DFT results

compound, case, method, remark, result
α-cristobalite SiO2(101) with 4.9 single silanols per nm², "band of the symmetric C-H stretch of CH3 bonded to C (3 modes per cell) at the reacting site after the step O-H* + Hf(NEtMe)4 → O-Hf(NEtMe)3* + HNEtMe, 1.6 nm² cell", r2SCAN+rVV10, the product may have lower forms, bond length averaged over the stretching bonds 1.094 Å; Cartesian harmonic force constant k coupling the two atoms along their bond 29.6 eV/Å²
slab of Si(001) with an otherwise unterminated 2×1 surface, "band of the Ge-H stretch of GeH bonded to Ge and two Si (2 modes per cell) at the reacting site before the step H* + H* → H2(g) (at the two atoms of one dimer (Ge-H and Ge-H)), 2.4 nm² supercell", rev-vdW-DF2, -, bond length averaged over the stretching bonds 1.553 Å